Computed values

methylated a-SiO2 representing SiOCH, with surface densities of 2.8 nm⁻² for Si-CH3 and 1.4 nm⁻² for OH, MoOF4 adsorbed, 1.45 nm² of surface per supercell; optB88-vdW//r2SCAN+rVV10 (remark: not checked against measurements; one patch of a glass that a learned potential made; the slab may have a lower form); molecular adsorption energy (negative if bound) -0.88 eV
W (110), bare, HfCl4 adsorbed on a full inhibitor layer of butylamine (bound by BuNH2 → C4H10N* + ½ H2; 6.1 per nm²), less one molecule per cell,, 1.48 nm² of surface per supercell; optB88-vdW//r2SCAN+rVV10 (remark: not checked against measurements); molecular adsorption energy (negative if bound) -0.56 eV
Ru (0001), bare, tetrakis(dimethylamido)hafnium adsorbed on a full inhibitor layer of butanal (bound by butanal → C4H7O* + ½ H2; 3.8 per nm²), less one molecule per cell,, 1.57 nm² of surface per supercell; optB88-vdW//r2SCAN+rVV10 (remark: not checked against measurements); molecular adsorption energy (negative if bound) -0.88 eV